Relaxed structures from a DFT study of Ru at the coincidence interface of Ir(111) with N-terminated WC-type TaN(0001)

They can include metastable forms and reference structures, such as a clean host or a free molecule. Learned potentials proposed many of the starting structures, and made any amorphous part.

A periodic cell (Ir92N52RuTa39), relaxed in r2SCAN with the first 42 atoms held:
184
Lattice="10.8748 0 0 -5.4374 9.4178 0 -0.4424 0.3898 22.8331" pbc="T T T"
Ta 2.518 2.429 19.241
Ta 5.437 3.144 19.211
Ta 8.373 3.817 19.227
Ta 0.431 4.548 19.25
Ta 3.359 5.335 19.235
Ta 6.307 6.026 19.199
Ta -1.634 6.714 19.235
Ta -3.7 8.926 19.242
Ta 7.546 0.942 19.285
Ta -0.363 1.655 19.287
Ta 1.271 7.481 19.29
Ta 4.24 8.224 19.278
Ta -0.823 9.672 19.267
N 5.052 4.891 20.339
N -2.933 5.482 20.339
N 4.171 2.059 20.404
N 7.041 2.669 20.366
N -0.926 3.288 20.415
N 2.119 4.188 20.413
N -0.013 6.172 20.416
N 3.01 7.044 20.401
N 6.004 7.678 20.366
N -2.02 8.349 20.378
N 9.274 0.473 20.512
N 1.413 1.151 20.454
N 0.789 9.212 20.477
Ir 5.238 0.463 22.201
Ir -0.283 5.341 22.249
Ir -0.427 0.524 22.306
Ir 2.227 0.54 22.324
Ir 7.886 0.484 22.339
Ir 3.841 2.701 22.312
Ir 6.597 2.845 22.31
Ir -1.568 2.986 22.341
Ir 2.414 5.045 22.276
Ir 5.122 5.132 22.324
Ir -3.023 5.276 22.327
Ir 3.671 7.456 22.255
Ir -4.503 7.576 22.338
Ir -1.763 7.695 22.265
Ir 1.035 7.58 22.386
Ir 1.052 2.857 22.463
Ir -1.246 8.755 1.645
Ir 0.118 1.697 1.723
Ir 2.86 1.655 1.714
Ir 5.602 1.659 1.659
Ir 8.314 1.71 1.679
Ir 4.221 3.996 1.667
Ir 6.936 4.042 1.653
Ir -1.227 4.092 1.686
Ir 1.486 4.052 1.707
Ir -2.61 6.417 1.666
Ir 0.106 6.416 1.679
Ir 2.837 6.352 1.669
Ir 5.536 6.367 1.666
Ir -3.999 8.737 1.691
Ir 4.201 8.733 1.686
Ir 1.5 8.752 1.68
Ir 1.488 0.906 3.921
Ir 4.22 0.892 3.881
Ir 6.928 0.897 3.887
Ir 9.633 0.908 3.909
Ir 2.855 3.238 3.884
Ir 5.571 3.243 3.885
Ir 0.119 3.274 3.908
Ir 8.275 3.262 3.888
Ir -1.244 5.624 3.905
Ir 1.494 5.601 3.911
Ir 4.201 5.591 3.89
Ir 6.913 5.606 3.885
Ir -2.586 7.969 3.89
Ir 0.141 7.972 3.913
Ir 2.851 7.958 3.88
Ir 5.549 7.953 3.902
Ir 0.128 0.122 6.104
Ir 2.858 0.122 6.11
Ir 5.58 0.113 6.134
Ir -1.24 2.483 6.122
Ir 1.48 2.481 6.13
Ir 4.208 2.471 6.122
Ir 6.922 2.471 6.127
Ir -2.601 4.831 6.127
Ir 0.123 4.839 6.128
Ir 2.837 4.823 6.133
Ir 5.562 4.81 6.121
Ir -3.945 7.183 6.102
Ir -1.227 7.19 6.114
Ir 1.488 7.176 6.121
Ir 4.206 7.17 6.109
Ir 2.845 9.521 6.121
Ir 0.078 1.703 8.321
Ir 2.846 1.71 8.335
Ir 8.244 1.667 8.338
Ir 6.896 4.031 8.344
Ir 0.148 6.41 8.336
Ir 5.58 6.351 8.326
Ir -2.548 6.451 8.337
Ir 4.216 8.713 8.307
Ir -3.939 8.773 8.302
Ir -1.182 8.786 8.343
Ir 5.594 1.668 8.374
Ir 4.183 4.006 8.352
Ir -1.288 4.094 8.374
Ir 1.436 4.058 8.365
Ir 2.837 6.349 8.364
Ir 1.499 8.686 8.418
Ir -2.523 8.099 10.447
Ir 9.579 0.819 10.467
Ir 1.427 0.952 10.456
Ir 4.21 1.083 10.504
Ir 8.02 3.119 10.53
Ir -0.095 3.267 10.499
Ir 2.66 3.328 10.525
Ir 4.402 5.415 10.517
Ir 7.106 5.646 10.527
Ir -1.021 5.894 10.523
Ir 2.977 7.808 10.489
Ir 5.639 7.933 10.452
Ru 6.876 0.703 10.581
N -0.005 6.257 12.233
N 4.248 1.918 12.3
N 7.135 2.645 12.27
N 2.146 4.056 12.303
N 5.016 4.802 12.3
N -2.946 5.53 12.339
N 2.915 7.071 12.314
N 0.901 9.217 12.278
N 9.274 0.51 12.41
N 1.296 1.154 12.422
N -0.716 3.3 12.378
N 5.852 7.778 12.418
N -2.129 8.4 12.367
Ta 0.459 4.598 13.445
Ta 3.357 5.329 13.445
Ta 1.234 7.483 13.426
Ta -0.805 9.634 13.444
Ta 7.546 0.969 13.493
Ta 2.57 2.404 13.479
Ta 5.474 3.131 13.467
Ta 8.401 3.831 13.475
Ta 6.267 6.009 13.472
Ta -1.645 6.712 13.463
Ta 4.179 8.202 13.523
Ta -3.732 8.911 13.544
Ta -0.382 1.68 13.555
N 2.122 4.106 14.946
N 5.042 4.828 14.948
N 0.023 6.258 14.942
N 9.215 0.47 15.009
N 1.291 1.197 15.006
N 4.21 1.919 14.954
N 7.135 2.64 14.958
N -0.811 3.359 14.985
N -2.898 5.52 14.955
N 2.939 6.997 14.964
N 5.872 7.711 14.993
N -2.061 8.429 14.975
N 0.845 9.16 14.955
Ta 5.458 3.126 16.346
Ta 7.549 0.948 16.386
Ta -0.391 1.676 16.404
Ta 2.536 2.408 16.368
Ta 8.392 3.842 16.36
Ta 0.442 4.574 16.356
Ta 3.363 5.307 16.35
Ta 6.297 6.023 16.352
Ta -1.644 6.743 16.355
Ta 1.274 7.474 16.362
Ta 4.2 8.198 16.389
Ta -3.733 8.922 16.384
Ta -0.811 9.646 16.363
N 5.03 4.826 17.732
N -2.898 5.534 17.737
N 9.232 0.465 17.814
N 1.292 1.198 17.781
N 4.204 1.926 17.762
N 7.129 2.625 17.759
N -0.812 3.358 17.772
N 2.102 4.105 17.756
N 0.029 6.263 17.771
N 2.934 6.999 17.775
N 5.885 7.718 17.762
N -2.047 8.444 17.762
N 0.858 9.163 17.802

A periodic cell (Ir92N52RuTa39), relaxed in r2SCAN with the first 42 atoms held:
184
Lattice="10.8748 0 0 -5.4374 9.4178 0 -0.4424 0.3898 22.8331" pbc="T T T"
Ta 2.518 2.429 19.241
Ta 5.437 3.144 19.211
Ta 8.373 3.817 19.227
Ta 0.431 4.548 19.25
Ta 3.359 5.335 19.235
Ta 6.307 6.026 19.199
Ta -1.634 6.714 19.235
Ta -3.7 8.926 19.242
Ta 7.546 0.942 19.285
Ta -0.363 1.655 19.287
Ta 1.271 7.481 19.29
Ta 4.24 8.224 19.278
Ta -0.823 9.672 19.267
N 5.052 4.891 20.339
N -2.933 5.482 20.339
N 4.171 2.059 20.404
N 7.041 2.669 20.366
N -0.926 3.288 20.415
N 2.119 4.188 20.413
N -0.013 6.172 20.416
N 3.01 7.044 20.401
N 6.004 7.678 20.366
N -2.02 8.349 20.378
N 9.274 0.473 20.512
N 1.413 1.151 20.454
N 0.789 9.212 20.477
Ir 5.238 0.463 22.201
Ir -0.283 5.341 22.249
Ir -0.427 0.524 22.306
Ir 2.227 0.54 22.324
Ir 7.886 0.484 22.339
Ir 3.841 2.701 22.312
Ir 6.597 2.845 22.31
Ir -1.568 2.986 22.341
Ir 2.414 5.045 22.276
Ir 5.122 5.132 22.324
Ir -3.023 5.276 22.327
Ir 3.671 7.456 22.255
Ir -4.503 7.576 22.338
Ir -1.763 7.695 22.265
Ir 1.035 7.58 22.386
Ir 1.052 2.857 22.463
Ir -1.249 8.753 1.645
Ir 0.115 1.695 1.721
Ir 2.857 1.653 1.713
Ir 5.599 1.657 1.658
Ir 8.311 1.708 1.679
Ir 1.483 4.05 1.704
Ir 4.218 3.994 1.667
Ir 6.934 4.04 1.654
Ir -1.23 4.089 1.685
Ir 2.834 6.349 1.669
Ir -2.613 6.415 1.666
Ir 0.103 6.414 1.679
Ir 5.534 6.364 1.666
Ir -4.002 8.735 1.69
Ir 1.497 8.749 1.684
Ir 4.198 8.731 1.686
Ir 1.482 0.902 3.921
Ir 4.215 0.887 3.88
Ir 6.923 0.893 3.886
Ir 9.627 0.904 3.91
Ir 2.85 3.233 3.884
Ir 5.567 3.239 3.885
Ir 0.115 3.269 3.908
Ir 8.271 3.259 3.889
Ir -1.25 5.619 3.905
Ir 1.488 5.594 3.909
Ir 4.197 5.585 3.89
Ir 6.908 5.602 3.887
Ir 5.544 7.949 3.901
Ir -2.593 7.964 3.891
Ir 0.134 7.967 3.911
Ir 2.847 7.953 3.88
Ir 0.121 0.116 6.103
Ir 2.848 0.115 6.109
Ir 5.57 0.106 6.133
Ir -1.25 2.477 6.125
Ir 1.472 2.475 6.13
Ir 4.203 2.465 6.125
Ir 6.916 2.465 6.125
Ir -2.611 4.826 6.129
Ir 0.113 4.833 6.128
Ir 2.828 4.817 6.13
Ir 5.555 4.804 6.122
Ir -3.952 7.175 6.105
Ir -1.236 7.184 6.112
Ir 1.478 7.171 6.12
Ir 4.198 7.164 6.103
Ir 2.838 9.516 6.121
Ir 0.068 1.696 8.322
Ir 2.834 1.704 8.334
Ir 8.232 1.665 8.341
Ir 5.568 6.346 8.326
Ir 0.132 6.401 8.334
Ir 4.212 8.707 8.304
Ir -3.947 8.765 8.303
Ir -1.198 8.778 8.342
Ir 5.574 1.674 8.357
Ir 4.175 4.003 8.353
Ir 6.89 4.044 8.366
Ir -1.296 4.09 8.376
Ir 1.425 4.051 8.365
Ir 2.827 6.34 8.356
Ir -2.574 6.433 8.361
Ir 1.489 8.668 8.386
Ir 5.633 7.919 10.449
Ir 9.576 0.808 10.47
Ir 1.42 0.945 10.457
Ir 4.203 1.087 10.502
Ir 7.996 3.115 10.539
Ir -0.105 3.26 10.499
Ir 2.652 3.319 10.525
Ir 4.365 5.422 10.508
Ru 7.092 5.642 10.549
Ir -1.03 5.885 10.525
Ir 2.976 7.784 10.48
Ir -2.545 8.079 10.45
Ir 6.87 0.663 10.559
N -0.002 6.262 12.233
N 4.258 1.924 12.299
N 7.146 2.684 12.293
N 2.156 4.064 12.3
N 5.05 4.822 12.278
N -2.938 5.542 12.333
N 2.924 7.076 12.317
N 0.896 9.214 12.28
N 9.294 0.512 12.417
N 1.299 1.159 12.422
N -0.707 3.303 12.382
N 5.859 7.769 12.414
N -2.119 8.403 12.363
Ta 0.47 4.605 13.443
Ta 3.373 5.33 13.442
Ta 1.243 7.483 13.429
Ta -0.803 9.641 13.448
Ta 7.554 0.976 13.484
Ta 2.578 2.408 13.477
Ta 5.476 3.141 13.466
Ta 8.417 3.842 13.477
Ta 6.282 6.016 13.478
Ta -1.639 6.717 13.465
Ta 4.189 8.204 13.525
Ta -3.724 8.913 13.539
Ta -0.372 1.684 13.561
N 2.128 4.11 14.946
N 5.045 4.828 14.945
N 0.03 6.261 14.943
N 9.219 0.473 15.009
N 1.296 1.199 15.007
N 4.214 1.923 14.955
N 7.141 2.641 14.958
N -0.805 3.363 14.988
N -2.889 5.523 14.959
N 2.946 6.999 14.964
N 5.879 7.716 14.994
N -2.057 8.433 14.975
N 0.852 9.166 14.951
Ta 5.462 3.128 16.346
Ta 3.367 5.309 16.349
Ta 7.553 0.951 16.384
Ta -0.387 1.678 16.405
Ta 2.54 2.411 16.368
Ta 8.396 3.845 16.362
Ta 0.447 4.577 16.357
Ta 6.302 6.025 16.353
Ta -1.639 6.746 16.356
Ta 1.279 7.477 16.362
Ta 4.205 8.2 16.389
Ta -3.729 8.924 16.384
Ta -0.807 9.649 16.363
N 5.033 4.828 17.732
N -2.895 5.536 17.738
N 9.234 0.466 17.814
N 1.295 1.2 17.781
N 4.207 1.928 17.761
N 7.131 2.626 17.758
N -0.81 3.359 17.772
N 2.105 4.107 17.755
N 0.032 6.265 17.771
N 2.937 7.001 17.775
N 5.888 7.72 17.762
N -2.045 8.446 17.762
N 0.86 9.165 17.802

A slab (Ir92N52RuTa39), relaxed in r2SCAN with the first 42 atoms held:
184
Lattice="10.8748 0 0 -5.4374 9.4178 0 0 0 33.91" pbc="T T F"
Ta 2.518 2.429 13.333
Ta 5.437 3.144 13.303
Ta 8.373 3.817 13.319
Ta 0.431 4.548 13.342
Ta 3.359 5.335 13.327
Ta 6.307 6.026 13.291
Ta -1.634 6.714 13.327
Ta -3.7 8.926 13.334
Ta 4.614 0.254 13.359
Ta 7.546 0.942 13.377
Ta -0.363 1.655 13.379
Ta 1.271 7.481 13.382
Ta 4.24 8.224 13.37
N 5.052 4.891 14.431
N -2.933 5.482 14.431
N 1.413 1.151 14.546
N 4.171 2.059 14.496
N 7.041 2.669 14.458
N -0.926 3.288 14.507
N 2.119 4.188 14.505
N -0.013 6.172 14.508
N 3.01 7.044 14.493
N 6.004 7.678 14.458
N -2.02 8.349 14.47
N 9.274 0.473 14.604
N 0.789 9.212 14.569
Ir 5.238 0.463 16.293
Ir -0.283 5.341 16.341
Ir 3.671 7.456 16.347
Ir 2.227 0.54 16.417
Ir 7.886 0.484 16.431
Ir 10.448 0.524 16.398
Ir 3.841 2.701 16.404
Ir 6.597 2.845 16.402
Ir -1.568 2.986 16.433
Ir 2.414 5.045 16.368
Ir 5.122 5.132 16.416
Ir -3.023 5.276 16.419
Ir 6.372 7.576 16.43
Ir -1.763 7.695 16.357
Ir 1.035 7.58 16.478
Ir 1.052 2.857 16.555
N 9.226 0.483 6.528
N 1.279 1.205 6.518
N 4.205 1.928 6.51
N 7.135 2.653 6.512
N -0.81 3.379 6.517
N 2.118 4.104 6.511
N 5.044 4.825 6.5
N -2.903 5.55 6.503
N 0.025 6.277 6.519
N 2.954 7.001 6.521
N 5.879 7.722 6.511
N -2.07 8.447 6.514
N 0.858 9.174 6.528
Ta 4.62 0.231 7.511
Ta 7.552 0.957 7.521
Ta -0.394 1.684 7.52
Ta 2.531 2.405 7.507
Ta 5.459 3.126 7.494
Ta 8.393 3.853 7.499
Ta 0.449 4.579 7.509
Ta 3.373 5.303 7.501
Ta 6.296 6.027 7.487
Ta -1.647 6.752 7.5
Ta 1.284 7.48 7.519
Ta 4.206 8.209 7.517
Ta -3.747 8.929 7.506
N 9.227 0.471 9.109
N 1.276 1.196 9.099
N 4.204 1.915 9.089
N 7.136 2.632 9.09
N -0.809 3.36 9.097
N 2.112 4.094 9.091
N 5.038 4.82 9.076
N -2.897 5.538 9.078
N 0.032 6.267 9.096
N 2.949 7.003 9.101
N 5.878 7.726 9.088
N -2.06 8.442 9.091
N 0.866 9.162 9.108
Ta 5.459 3.126 10.446
Ta 6.299 6.028 10.439
Ta 4.627 0.231 10.468
Ta 7.555 0.95 10.481
Ta -0.391 1.675 10.481
Ta 2.531 2.406 10.463
Ta 8.392 3.844 10.453
Ta 0.442 4.574 10.465
Ta 3.365 5.307 10.455
Ta -1.644 6.749 10.454
Ta 1.28 7.477 10.481
Ta 4.209 8.203 10.474
Ta -3.735 8.926 10.461
N 5.034 4.828 11.832
N -2.899 5.535 11.835
N 9.237 0.465 11.908
N 1.288 1.196 11.873
N 4.203 1.928 11.864
N 7.131 2.625 11.857
N -0.815 3.352 11.87
N 2.103 4.104 11.861
N 0.027 6.265 11.881
N 2.942 7.003 11.881
N 5.889 7.721 11.854
N -2.051 8.447 11.861
N 0.86 9.167 11.909
Ir 2.423 2.053 18.638
Ir 5.157 2.052 18.586
Ir 7.868 2.094 18.606
Ir 1.047 4.442 18.624
Ir 3.784 4.391 18.592
Ir 6.496 4.429 18.581
Ir -1.669 4.475 18.61
Ir 2.4 6.744 18.591
Ir -3.052 6.804 18.592
Ir -0.338 6.805 18.604
Ir 5.1 6.753 18.591
Ir -4.439 9.128 18.622
Ir -1.695 9.149 18.572
Ir 1.055 9.142 18.603
Ir 3.759 9.12 18.613
Ir -0.322 2.085 18.655
Ir 1.049 1.289 20.846
Ir 3.77 1.275 20.811
Ir 6.48 1.279 20.816
Ir 9.194 1.285 20.832
Ir 2.412 3.635 20.812
Ir 5.131 3.635 20.814
Ir 7.841 3.642 20.811
Ir -0.312 3.66 20.834
Ir -1.68 6.008 20.831
Ir 1.048 5.995 20.83
Ir 3.759 5.987 20.812
Ir 6.479 5.995 20.814
Ir -3.032 8.348 20.827
Ir 2.397 8.346 20.811
Ir 5.104 8.344 20.822
Ir -0.313 8.354 20.828
Ir 5.129 0.493 23.045
Ir 7.842 0.493 23.045
Ir 3.769 2.858 23.042
Ir 6.483 2.859 23.042
Ir 2.394 5.216 23.046
Ir 5.124 5.203 23.04
Ir 3.764 7.558 23.035
Ir 2.413 0.508 23.057
Ir 10.56 0.494 23.069
Ir 1.053 2.858 23.062
Ir 9.196 2.857 23.054
Ir -0.316 5.207 23.059
Ir 7.84 5.221 23.051
Ir -1.689 7.572 23.073
Ir 1.038 7.566 23.068
Ir 6.489 7.555 23.054
Ir -0.3 2.073 25.232
Ir 7.819 2.062 25.236
Ir -1.668 4.447 25.233
Ir 5.118 6.761 25.232
Ir -4.375 9.133 25.231
Ir 3.761 9.126 25.224
Ir 2.424 2.077 25.252
Ir 5.125 2.074 25.271
Ir 3.769 4.425 25.269
Ir 6.457 4.414 25.268
Ir 1.037 4.473 25.285
Ru -3.015 6.793 25.257
Ir -0.327 6.784 25.282
Ir 2.351 6.776 25.284
Ir -1.644 9.1 25.289
Ir 1.011 9.092 25.294
Ir 1.075 1.304 27.413
Ir 3.8 1.292 27.375
Ir 6.443 1.279 27.382
Ir 9.21 1.299 27.413
Ir -0.345 3.603 27.388
Ir 7.857 3.61 27.382
Ir 2.426 3.671 27.372
Ir -1.809 5.929 27.375
Ir 3.732 5.962 27.376
Ir 6.465 6.029 27.379
Ir -3.08 8.328 27.389
Ir 5.135 8.344 27.412
Ir 2.519 8.414 27.381

A slab (Ir92N52RuTa39), relaxed in r2SCAN with the first 42 atoms held:
184
Lattice="10.8748 0 0 -5.4374 9.4178 0 0 0 33.91" pbc="T T F"
Ta 2.518 2.429 13.333
Ta 5.437 3.144 13.303
Ta 8.373 3.817 13.319
Ta 0.431 4.548 13.342
Ta 3.359 5.335 13.327
Ta 6.307 6.026 13.291
Ta -1.634 6.714 13.327
Ta -3.7 8.926 13.334
Ta 4.614 0.254 13.359
Ta 7.546 0.942 13.377
Ta -0.363 1.655 13.379
Ta 1.271 7.481 13.382
Ta 4.24 8.224 13.37
N 5.052 4.891 14.431
N -2.933 5.482 14.431
N 1.413 1.151 14.546
N 4.171 2.059 14.496
N 7.041 2.669 14.458
N -0.926 3.288 14.507
N 2.119 4.188 14.505
N -0.013 6.172 14.508
N 3.01 7.044 14.493
N 6.004 7.678 14.458
N -2.02 8.349 14.47
N 9.274 0.473 14.604
N 0.789 9.212 14.569
Ir 5.238 0.463 16.293
Ir -0.283 5.341 16.341
Ir 3.671 7.456 16.347
Ir 2.227 0.54 16.417
Ir 7.886 0.484 16.431
Ir 10.448 0.524 16.398
Ir 3.841 2.701 16.404
Ir 6.597 2.845 16.402
Ir -1.568 2.986 16.433
Ir 2.414 5.045 16.368
Ir 5.122 5.132 16.416
Ir -3.023 5.276 16.419
Ir 6.372 7.576 16.43
Ir -1.763 7.695 16.357
Ir 1.035 7.58 16.478
Ir 1.052 2.857 16.555
N 9.226 0.483 6.527
N 1.279 1.205 6.517
N 4.205 1.928 6.51
N 7.135 2.653 6.512
N -0.81 3.379 6.517
N 2.118 4.104 6.511
N 5.044 4.825 6.499
N -2.903 5.55 6.502
N 0.025 6.277 6.518
N 2.954 7.001 6.521
N 5.879 7.722 6.51
N -2.07 8.447 6.513
N 0.858 9.174 6.527
Ta 4.62 0.231 7.511
Ta 7.552 0.957 7.521
Ta -0.394 1.684 7.52
Ta 2.531 2.405 7.506
Ta 5.459 3.126 7.494
Ta 8.393 3.853 7.499
Ta 0.449 4.579 7.508
Ta 3.373 5.303 7.5
Ta 6.296 6.027 7.487
Ta -1.647 6.752 7.5
Ta 1.284 7.48 7.519
Ta 4.206 8.209 7.517
Ta -3.747 8.929 7.505
N 9.227 0.471 9.108
N 1.276 1.196 9.098
N 4.204 1.915 9.088
N 7.136 2.632 9.09
N -0.809 3.36 9.096
N 2.111 4.094 9.09
N 5.038 4.82 9.076
N -2.897 5.538 9.078
N 0.032 6.267 9.096
N 2.949 7.003 9.1
N 5.878 7.726 9.088
N -2.06 8.442 9.091
N 0.866 9.162 9.107
Ta 5.459 3.126 10.446
Ta 6.299 6.028 10.439
Ta 4.627 0.231 10.468
Ta 7.555 0.95 10.481
Ta -0.391 1.675 10.481
Ta 2.531 2.406 10.462
Ta 8.392 3.844 10.452
Ta 0.442 4.574 10.465
Ta 3.365 5.307 10.454
Ta -1.644 6.749 10.454
Ta 1.28 7.476 10.481
Ta 4.209 8.203 10.474
Ta -3.735 8.926 10.46
N 5.034 4.828 11.832
N -2.899 5.535 11.834
N 9.237 0.465 11.908
N 1.288 1.196 11.873
N 4.203 1.928 11.864
N 7.131 2.625 11.857
N -0.815 3.352 11.87
N 2.103 4.104 11.861
N 0.027 6.265 11.88
N 2.942 7.003 11.88
N 5.889 7.721 11.854
N -2.051 8.447 11.861
N 0.861 9.167 11.909
Ir 2.422 2.053 18.637
Ir 5.158 2.052 18.585
Ir 7.867 2.094 18.605
Ir 1.047 4.442 18.624
Ir 3.784 4.391 18.592
Ir 6.495 4.429 18.581
Ir -1.669 4.474 18.61
Ir 2.4 6.744 18.591
Ir -3.052 6.805 18.591
Ir -0.338 6.806 18.604
Ir 5.099 6.754 18.591
Ir -4.439 9.128 18.624
Ir -1.695 9.149 18.572
Ir 1.054 9.142 18.603
Ir 3.758 9.118 18.611
Ir -0.322 2.085 18.654
Ir 1.048 1.29 20.846
Ir 3.772 1.277 20.805
Ir 6.479 1.279 20.816
Ir 9.19 1.286 20.825
Ir 2.412 3.633 20.813
Ir 5.129 3.635 20.816
Ir 7.84 3.643 20.816
Ir -0.312 3.658 20.834
Ir -1.682 6.007 20.829
Ir 1.048 5.995 20.829
Ir 3.759 5.987 20.813
Ir 6.477 5.993 20.808
Ir 2.397 8.347 20.81
Ir 5.106 8.344 20.827
Ir -3.034 8.35 20.827
Ir -0.316 8.354 20.833
Ir 5.129 0.496 23.044
Ir 7.844 0.494 23.045
Ir 3.766 2.857 23.043
Ir 6.481 2.858 23.043
Ir 2.393 5.215 23.045
Ir 5.122 5.204 23.041
Ir 7.84 5.216 23.045
Ir 3.763 7.559 23.035
Ir 2.404 0.506 23.066
Ir 10.566 0.491 23.074
Ir 1.053 2.857 23.061
Ir 9.197 2.854 23.054
Ir -0.316 5.206 23.059
Ir -1.683 7.578 23.063
Ir 1.039 7.567 23.067
Ir 6.483 7.567 23.056
Ir -0.296 2.063 25.23
Ir 7.818 2.059 25.236
Ir -1.663 4.435 25.231
Ir -3.023 6.801 25.239
Ir 5.111 6.769 25.234
Ru -4.383 9.145 25.242
Ir 3.772 9.127 25.223
Ir 2.417 2.068 25.251
Ir 5.121 2.074 25.272
Ir 3.765 4.425 25.267
Ir 6.449 4.408 25.274
Ir 1.038 4.468 25.283
Ir -0.317 6.785 25.29
Ir 2.35 6.777 25.283
Ir -1.65 9.115 25.282
Ir 1.011 9.091 25.293
Ir 1.073 1.292 27.408
Ir 3.794 1.289 27.375
Ir 6.444 1.274 27.38
Ir 9.207 1.297 27.413
Ir -0.344 3.608 27.387
Ir 7.857 3.603 27.382
Ir 2.421 3.672 27.371
Ir -1.804 5.916 27.376
Ir 3.734 5.96 27.377
Ir 6.457 6.031 27.385
Ir -3.092 8.345 27.387
Ir 2.516 8.412 27.378
Ir 5.139 8.354 27.406

A slab (Ir92N52RuTa39), relaxed in r2SCAN with the first 42 atoms held:
184
Lattice="10.8748 0 0 -5.4374 9.4178 0 0 0 33.91" pbc="T T F"
Ta 2.518 2.429 13.333
Ta 5.437 3.144 13.303
Ta 8.373 3.817 13.319
Ta 0.431 4.548 13.342
Ta 3.359 5.335 13.327
Ta 6.307 6.026 13.291
Ta -1.634 6.714 13.327
Ta -3.7 8.926 13.334
Ta 4.614 0.254 13.359
Ta 7.546 0.942 13.377
Ta -0.363 1.655 13.379
Ta 1.271 7.481 13.382
Ta 4.24 8.224 13.37
N 5.052 4.891 14.431
N -2.933 5.482 14.431
N 1.413 1.151 14.546
N 4.171 2.059 14.496
N 7.041 2.669 14.458
N -0.926 3.288 14.507
N 2.119 4.188 14.505
N -0.013 6.172 14.508
N 3.01 7.044 14.493
N 6.004 7.678 14.458
N -2.02 8.349 14.47
N 9.274 0.473 14.604
N 0.789 9.212 14.569
Ir 5.238 0.463 16.293
Ir -0.283 5.341 16.341
Ir 3.671 7.456 16.347
Ir 2.227 0.54 16.417
Ir 7.886 0.484 16.431
Ir 10.448 0.524 16.398
Ir 3.841 2.701 16.404
Ir 6.597 2.845 16.402
Ir -1.568 2.986 16.433
Ir 2.414 5.045 16.368
Ir 5.122 5.132 16.416
Ir -3.023 5.276 16.419
Ir 6.372 7.576 16.43
Ir -1.763 7.695 16.357
Ir 1.035 7.58 16.478
Ir 1.052 2.857 16.555
N 9.226 0.483 6.528
N 1.279 1.205 6.518
N 4.205 1.928 6.51
N 7.135 2.653 6.513
N -0.81 3.379 6.518
N 2.118 4.104 6.511
N 5.044 4.825 6.5
N -2.903 5.55 6.503
N 0.026 6.277 6.519
N 2.954 7.001 6.522
N 5.879 7.722 6.511
N -2.07 8.447 6.514
N 0.858 9.174 6.528
Ta 4.62 0.231 7.511
Ta 7.552 0.957 7.521
Ta -0.394 1.684 7.521
Ta 2.531 2.405 7.507
Ta 5.459 3.126 7.495
Ta 8.393 3.853 7.499
Ta 0.449 4.579 7.509
Ta 3.373 5.303 7.501
Ta 6.296 6.027 7.488
Ta -1.647 6.752 7.5
Ta 1.284 7.479 7.52
Ta 4.206 8.209 7.517
Ta -3.747 8.929 7.506
N 9.227 0.471 9.109
N 1.276 1.196 9.099
N 4.204 1.915 9.089
N 7.136 2.632 9.09
N -0.809 3.36 9.097
N 2.111 4.094 9.091
N 5.038 4.82 9.076
N -2.897 5.538 9.078
N 0.032 6.267 9.097
N 2.949 7.003 9.101
N 5.878 7.726 9.088
N -2.06 8.442 9.091
N 0.866 9.162 9.108
Ta 5.459 3.126 10.446
Ta 6.299 6.028 10.439
Ta 4.627 0.231 10.468
Ta 7.555 0.95 10.481
Ta -0.391 1.675 10.481
Ta 2.531 2.406 10.463
Ta 8.392 3.844 10.453
Ta 0.442 4.574 10.465
Ta 3.365 5.307 10.455
Ta -1.644 6.749 10.454
Ta 1.28 7.477 10.481
Ta 4.209 8.203 10.474
Ta -3.735 8.926 10.461
N 5.034 4.828 11.832
N -2.899 5.535 11.835
N 9.237 0.465 11.908
N 1.288 1.196 11.873
N 4.203 1.928 11.864
N 7.131 2.625 11.858
N -0.815 3.352 11.87
N 2.103 4.104 11.861
N 0.027 6.265 11.881
N 2.942 7.003 11.881
N 5.889 7.721 11.854
N -2.052 8.447 11.861
N 0.861 9.167 11.909
Ir 2.423 2.052 18.638
Ir 5.158 2.051 18.586
Ir 7.868 2.093 18.606
Ir 1.048 4.441 18.624
Ir 3.784 4.391 18.592
Ir 6.496 4.429 18.581
Ir -1.669 4.473 18.61
Ir 2.401 6.743 18.59
Ir -3.051 6.803 18.591
Ir -0.337 6.804 18.605
Ir 5.1 6.753 18.592
Ir -4.439 9.127 18.623
Ir -1.694 9.149 18.572
Ir 1.054 9.142 18.604
Ir 3.758 9.118 18.611
Ir -0.322 2.084 18.655
Ir 1.049 1.289 20.846
Ir 3.77 1.276 20.812
Ir 6.48 1.279 20.816
Ir 9.194 1.283 20.831
Ir 2.414 3.634 20.813
Ir 5.131 3.632 20.81
Ir 7.841 3.643 20.815
Ir -0.311 3.659 20.834
Ir -1.68 6.007 20.83
Ir 1.049 5.994 20.83
Ir 3.76 5.986 20.815
Ir 6.478 5.994 20.815
Ir -3.03 8.35 20.82
Ir 2.395 8.346 20.806
Ir 5.106 8.342 20.827
Ir -0.314 8.352 20.835
Ir 5.131 0.495 23.045
Ir 7.843 0.491 23.045
Ir 3.77 2.86 23.043
Ir 6.482 2.859 23.044
Ir 2.396 5.216 23.045
Ir 5.123 5.209 23.048
Ir 7.841 5.215 23.045
Ir 3.77 7.553 23.042
Ir 2.414 0.509 23.058
Ir 10.56 0.492 23.068
Ir 1.055 2.858 23.062
Ir 9.197 2.854 23.054
Ir -0.314 5.207 23.06
Ir -1.683 7.576 23.064
Ir 1.041 7.565 23.068
Ir 6.478 7.554 23.055
Ir -0.299 2.068 25.232
Ir 7.818 2.058 25.235
Ir -1.662 4.434 25.233
Ir -3.033 6.789 25.239
Ru 5.105 6.756 25.247
Ir -4.386 9.136 25.231
Ir 3.766 9.116 25.223
Ir 2.424 2.079 25.251
Ir 5.124 2.075 25.272
Ir 3.772 4.433 25.269
Ir 6.444 4.414 25.274
Ir 1.041 4.472 25.285
Ir -0.314 6.781 25.291
Ir 2.366 6.777 25.274
Ir -1.637 9.11 25.289
Ir 1.014 9.089 25.293
Ir 1.075 1.305 27.414
Ir 3.798 1.289 27.376
Ir 6.447 1.276 27.381
Ir 9.209 1.299 27.413
Ir -0.346 3.605 27.39
Ir 7.859 3.603 27.382
Ir 2.427 3.667 27.371
Ir -1.804 5.92 27.376
Ir 3.748 5.966 27.373
Ir 6.453 6.029 27.379
Ir -3.085 8.336 27.392
Ir 5.133 8.334 27.406
Ir 2.521 8.412 27.379
